Crystal  Space group  Theory  Calculated VBM–CBM gap [eV]
orthorhombic Mn₂SiO₆  Pnnm  HSE06 hybrid DFT  2.56
monoclinic NiSbP  Cc  HSE06 hybrid DFT  1.03
monoclinic HfLi₂O₃  C2/c  r2SCAN meta-GGA  4.93
NaLiLu2(NO3)8  P1  GW (G₀W₀@r2SCAN)  7.45